DFT results

## CdCl2-type NiCl$_2$, r2SCAN-D4 optimized structure
HSE06 hybrid DFT results
remark: on the structure from r²SCAN+D4, of the electrons alone, at long wavelengths
refractive index: 1.89
birefringence: 0.237

## NdAlO3 [R-3c], on the r2SCAN+rVV10 structure
r2SCAN meta-GGA results
remark: of the electrons alone, at long wavelengths
refractive index: 2.06
birefringence: 0.0269

## spinel ZnGa$_2$O$_4$
r2SCANh results
remark: of the electrons alone, at long wavelengths
refractive index: 1.91
birefringence: 0.000
expt.: refractive index 1.948 (spinel, single crystal, at 600 nm, ellipsometry)

## α′-NaV$_2$O$_5$
PBE+D3 results
remark: of the electrons alone, at long wavelengths
refractive index: 2.73
birefringence: 1.32